Q: What does PBE give for rhombohedral MnVO₃ (R-3)?
A: The cell length a is 5.026 Å, the unit cell dimension c is 14.19 Å, the density is 4.938 g cm⁻³, the mean NN distance is 1.920 Å, the min. Mn–1NN distance is 2.037 Å and the longest Mn bond length in the first coordination shell is 2.216 Å.

Q: What does PBE give for orthorhombic MnFePtNi (Pmmm)?
A: The cell length a is 3.650 Å, the b lattice parameter is 3.783 Å, the unit cell dimension c is 3.797 Å, the density is 11.55 g cm⁻³ and the mean NN distance is 2.628 Å.

Task: estimate the r2SCAN result for AlB2-type ThAl₂ (under uniaxial strain of +1.2% in the [0001] direction).
Answer: cell length a 4.390 Å, unit cell dimension c 4.241 Å, density 6.710 g cm⁻³, mean NN distance 2.791 Å, min. Al–1NN distance 2.535 Å and longest Al bond length in the first coordination shell 2.535 Å
As measured, unstrained ThAl2 (AlB2 type, P6/mmm) has a = 4.393, c = 4.164 Å (X-ray powder diffraction) and a density of 6.85 g/cm³ (powder, X-ray density).

Task: estimate the PBEsol result for monoclinic GeSi₁₃ (Cm) (biaxial ε_∥ = -4.5%, (001) plane).
Answer: cell length a 12.20 Å, b lattice parameter 3.683 Å, unit cell dimension c 11.94 Å, density 2.725 g cm⁻³, mean NN distance 2.296 Å and min. Ge–1NN distance 2.332 Å

Q: What does PBEsol give for trigonal ordered Si₁.₅Ge₀.₅C (P3m1) (under 5 GPa)?
A: The cell length a is 3.018 Å, the unit cell dimension c is 19.09 Å, the density is 3.992 g cm⁻³, the mean NN distance is 2.027 Å, the min. Ge–1NN distance is 2.433 Å and the longest Ge bond length in the first coordination shell is 3.018 Å.

Q: What does PBEsol give for tetragonal SrLaGaO₄ (I4mm) (under uniaxial strain of +1% in the [110] direction)?
A: The cell length a is 3.857 Å, the unit cell dimension c is 12.44 Å, the density is 6.463 g cm⁻³, the mean NN distance is 2.102 Å, the min. Sr–1NN distance is 2.402 Å and the longest Sr bond length in the first coordination shell is 2.765 Å.
When unstrained SrLaGaO4 (K2NiF4 type, I4/mmm) is measured, the density is 6.388 g/cm³.

Q: What does rev-vdW-DF2 give for trigonal Ta₄WN₄Cl₄ (P3m1)?
A: The cell length a is 3.119 Å, the unit cell dimension c is 26.69 Å, the density is 8.165 g cm⁻³, the mean NN distance is 2.215 Å, the min. Ta–1NN distance is 1.971 Å and the longest Ta bond length in the first coordination shell is 2.033 Å.

Q: What does r²SCAN+rVV10 give for trigonal Sn₃PtSe₈ (P-3m1) (biaxial ε_∥ = -0.8%, (0001) plane)?
A: The cell length a is 3.771 Å, the unit cell dimension c is 24.30 Å, the density is 6.565 g cm⁻³, the mean NN distance is 2.657 Å, the min. Sn–1NN distance is 2.700 Å and the longest Sn bond length in the first coordination shell is 2.701 Å.